Compound  Space group  Case  Functional  Density of states within about 0.4 eV of the Fermi level [states/eV per atom]
TaW₃Mo₂  No. 123  substitutional Bi on the W site (Bi_W) (next to 4 Mo and 4 W), sublattice concentration 1/12  PBEsol  0.567
Pd₃NiSn₆  No. 14  neutral Sn-site vacancy (V_Sn) (next to 1 Ni, 4 Pd and 4 Sn), simulation box of 40 atoms  optB88-vdW  0.450
ordered Hf₃In₀.₅Al₀.₅  No. 123  neutral Al-on-Hf antisite (Al_Hf) (next to 4 Al and 8 Hf), simulation box of 32 atoms  HSE06  0.667
MoNi₂Si₃  No. 26  substitutional vanadium on the Mo site, sublattice concentration 1/4  vdW-DF2  0.365
Mg₃RhAg₂  No. 123  -  HSE06  0.253
BaAg₂BSe₄  No. 121  neutral Ag-site vacancy (V_Ag), simulation box of 32 atoms  TASK  0.355
CaMgAgGa  No. 216  substitutional Au on the Ag site (Au_Ag), sublattice concentration 1/8  PBEsol  0.436
Ti₂Ag  No. 139  -  HSEsol  0.415